{"formula": "Mg2Rh2Si", "sg": "#127", "xc": "r2SCAN meta-GGA", "reflectivity for light of wavelength 450 nm [%]": 46, "reflectivity for light of wavelength 550 nm [%]": 50, "reflectivity for light of wavelength 633 nm [%]": 52, "reflectivity for light of wavelength 650 nm [%]": 52}
{"formula": "LaPd2Bi", "sg": "Pmmn", "xc": "r2SCAN meta-GGA", "reflectivity for light of wavelength 450 nm [%]": 37, "reflectivity for light of wavelength 550 nm [%]": 40, "reflectivity for light of wavelength 633 nm [%]": 49, "reflectivity for light of wavelength 650 nm [%]": 51}
{"formula": "Nb3AlN", "sg": "Cmcm", "xc": "r2SCAN meta-GGA", "reflectivity for light of wavelength 450 nm [%]": 54, "reflectivity for light of wavelength 550 nm [%]": 56, "reflectivity for light of wavelength 633 nm [%]": 56, "reflectivity for light of wavelength 650 nm [%]": 56}
{"formula": "Co2Ga2Sn", "sg": "#164", "xc": "r2SCAN meta-GGA", "reflectivity for light of wavelength 450 nm [%]": 40, "reflectivity for light of wavelength 550 nm [%]": 42, "reflectivity for light of wavelength 633 nm [%]": 44, "reflectivity for light of wavelength 650 nm [%]": 44}
{"formula": "Y2AuZn2", "sg": "#12", "xc": "r2SCAN meta-GGA", "reflectivity for light of wavelength 450 nm [%]": 44, "reflectivity for light of wavelength 550 nm [%]": 55, "reflectivity for light of wavelength 633 nm [%]": 62, "reflectivity for light of wavelength 650 nm [%]": 64}
{"formula": "Ba2Zn4Ge3Si", "sg": "#115", "xc": "r2SCAN meta-GGA", "reflectivity for light of wavelength 450 nm [%]": 54, "reflectivity for light of wavelength 550 nm [%]": 50, "reflectivity for light of wavelength 633 nm [%]": 46, "reflectivity for light of wavelength 650 nm [%]": 45}
{"formula": "Y8P4S3", "sg": "C2/m", "xc": "r2SCAN meta-GGA", "reflectivity for light of wavelength 450 nm [%]": 24, "reflectivity for light of wavelength 550 nm [%]": 18, "reflectivity for light of wavelength 633 nm [%]": 27, "reflectivity for light of wavelength 650 nm [%]": 31}
{"formula": "Zr2CBi", "sg": "R-3m", "xc": "r2SCAN meta-GGA", "reflectivity for light of wavelength 450 nm [%]": 45, "reflectivity for light of wavelength 550 nm [%]": 56, "reflectivity for light of wavelength 633 nm [%]": 51, "reflectivity for light of wavelength 650 nm [%]": 50}
{"formula": "C15 UIr2", "xc": "r2SCAN meta-GGA", "reflectivity for light of wavelength 450 nm [%]": 60, "reflectivity for light of wavelength 550 nm [%]": 63, "reflectivity for light of wavelength 633 nm [%]": 63, "reflectivity for light of wavelength 650 nm [%]": 63}
{"formula": "Hf2V3Ge", "sg": "#194", "xc": "r2SCAN meta-GGA", "reflectivity for light of wavelength 450 nm [%]": 50, "reflectivity for light of wavelength 550 nm [%]": 51, "reflectivity for light of wavelength 633 nm [%]": 54, "reflectivity for light of wavelength 650 nm [%]": 55}
{"formula": "Sc8CP3S4", "sg": "#166", "xc": "r2SCAN meta-GGA", "reflectivity for light of wavelength 450 nm [%]": 34, "reflectivity for light of wavelength 550 nm [%]": 31, "reflectivity for light of wavelength 633 nm [%]": 28, "reflectivity for light of wavelength 650 nm [%]": 27}
{"formula": "Ta4VW5", "sg": "#123", "xc": "r2SCAN meta-GGA", "reflectivity for light of wavelength 450 nm [%]": 51, "reflectivity for light of wavelength 550 nm [%]": 50, "reflectivity for light of wavelength 633 nm [%]": 54, "reflectivity for light of wavelength 650 nm [%]": 56}
{"formula": "ordered LaIn0.2Ga0.8", "sg": "#123", "xc": "r2SCAN meta-GGA", "reflectivity for light of wavelength 450 nm [%]": 62, "reflectivity for light of wavelength 550 nm [%]": 63, "reflectivity for light of wavelength 633 nm [%]": 58, "reflectivity for light of wavelength 650 nm [%]": 59}
{"formula": "BaCu6Si2", "sg": "#123", "xc": "r2SCAN meta-GGA", "reflectivity for light of wavelength 450 nm [%]": 54, "reflectivity for light of wavelength 550 nm [%]": 59, "reflectivity for light of wavelength 633 nm [%]": 60, "reflectivity for light of wavelength 650 nm [%]": 61}
{"formula": "Ag4Au4Ge", "sg": "#139", "xc": "r2SCAN meta-GGA", "reflectivity for light of wavelength 450 nm [%]": 59, "reflectivity for light of wavelength 550 nm [%]": 73, "reflectivity for light of wavelength 633 nm [%]": 80, "reflectivity for light of wavelength 650 nm [%]": 81}
{"formula": "FeNi9Ge2", "sg": "#123", "xc": "r2SCAN meta-GGA", "reflectivity for light of wavelength 450 nm [%]": 63, "reflectivity for light of wavelength 550 nm [%]": 68, "reflectivity for light of wavelength 633 nm [%]": 70, "reflectivity for light of wavelength 650 nm [%]": 70}